HSE06 + SOC gives holes in Bi4GeTe7 [P-3m1] a Seebeck coefficient S at T = 900 K and doping concentration 1e+18 cm⁻³ of 14 μV/K and a Seebeck coefficient S at T = 900 K and doping concentration 1e+19 cm⁻³ of 44 μV/K.